DFT results

YAuBi$_2$ (P4/mmm), neutral $\mathrm{Y_{Bi}}$ defect, calculated in a cell of 32 atoms by DFT (LDA) -> near-Fermi-level density of states (DOS, window half-width ≈ 0.4 eV) 0.461 states/eV per atom
Ta$_2$W$_2$S$_7$Te (P3m1), $\mathrm{Bi_{S}}$ defect (site 5 of 7), 1 out of 21 by HSE06+D3(BJ) -> near-Fermi-level density of states (DOS, window half-width ≈ 0.4 eV) 0.201 states/eV per atom
ScGe2BiSe5 (P3m1), Li substituting for Ge (site 2 of 2), 1 in 8 by DFT (LDA) -> near-Fermi-level density of states (DOS, window half-width ≈ 0.4 eV) 0.175 states/eV per atom
Sr$_4$Zn$_3$Si (Pmm2), neutral $\mathrm{V_{Zn}}$ defect (site 2 of 3), calculated in a cell of 32 atoms by BEEF-vdW -> near-Fermi-level density of states (DOS, window half-width ≈ 0.4 eV) 0.802 states/eV per atom
Zr$_2$PtGa$_2$ (P4/mbm) by DFT-r2SCAN -> near-Fermi-level density of states (DOS, window half-width ≈ 0.4 eV) 0.378 states/eV per atom
TiW$_3$O$_8$ (P2) by DFT-r2SCAN -> near-Fermi-level density of states (DOS, window half-width ≈ 0.4 eV) 0.416 states/eV per atom, mixing energy relative to WO$_2$ and TiO$_2$ in the Pbcn structure 81.77 meV per atom
Sr$_6$RhGa$_2$ (P31m) by AM05 -> near-Fermi-level density of states (DOS, window half-width ≈ 0.4 eV) 0.780 states/eV per atom
Sc$_4$Pd$_2$AuGa (R-3m) by SCAN+rVV10 -> near-Fermi-level density of states (DOS, window half-width ≈ 0.4 eV) 0.599 states/eV per atom
Pd$_4$Zn$_2$GaSn (P4/mmm), neutral $\mathrm{Pd_{Zn}}$ defect (14-fold site), calculated in a cell of 32 atoms by DFT (LDA) (remark: doubtful: the average over energy may be far from the value at the Fermi level itself, and can even change the other way) -> near-Fermi-level density of states (DOS, window half-width ≈ 0.4 eV) 0.380 states/eV per atom
Ti2ZnN (P63/mmc), Au substituting for Ti, 25% Au by DFT-r2SCAN -> near-Fermi-level density of states (DOS, window half-width ≈ 0.4 eV) 0.352 states/eV per atom
SnTiNb2S8, neutral Nb vacancy (site 1 of 2) in a sheet, 36-atom cell by DFT-PBEsol -> near-Fermi-level density of states (DOS, window half-width ≈ 0.4 eV) 0.248 states/eV per atom
Ag10Au2AlSn3 (Pmm2), far pair by WC (remark: doubtful) -> near-Fermi-level density of states (DOS, window half-width ≈ 0.4 eV) 0.279 states/eV per atom